Computed values

According to r2SCAN, YZn₃As₃ [No. 40] has an electron effective mass along b of 0.32 m_e, a c-axis electron effective mass of 0.45 m_e and an a-axis electron effective mass of 3.0 m_e.

According to r2SCAN, Ca₄Ta₂O₉ [No. 176] has an electron effective mass in the ab plane of 1.6 m_e and a c-axis electron effective mass of 10 m_e.

According to r2SCAN+U, Mg₃Mn₂O₈ [No. 64] has an electron effective mass along b of 1.3 m_e, a c-axis electron effective mass of 18 m_e and an a-axis electron effective mass of 18 m_e.

According to r2SCAN+U, ZnFe(O₂)F₅ [No. 74] has a c-axis electron effective mass of 16 m_e and an electron effective mass along b of 44 m_e.

At the r2SCAN+rVV10 level, C₆H₉BBr₃P [No. 14] shows an electron effective mass me* at 11° from a of 2.4 m_e, an electron effective mass at 11° from c* of 8.4 m_e and an electron effective mass along b of 12 m_e.

According to r2SCAN+rVV10, La10Se19 [P42/n] has an electron effective mass in the ab plane of 0.37 m_e and a c-axis electron effective mass of 0.70 m_e.

At the r2SCAN+rVV10 level, Y2Ag2TeSe3 [Cm] shows an electron mass 9° off the c-axis of 0.36 m_e, a mn* at 9° to the bc-plane normal of 0.43 m_e and an electron effective mass along b of 0.99 m_e.

According to r2SCAN+U, NaLiCoO₃ [No. 15] has an effective electron mass at 14° to the [101] direction of 1.4 m_e, an effective electron mass at 13° to the [10−1] direction of 2.9 m_e and an electron effective mass along b of 14 m_e.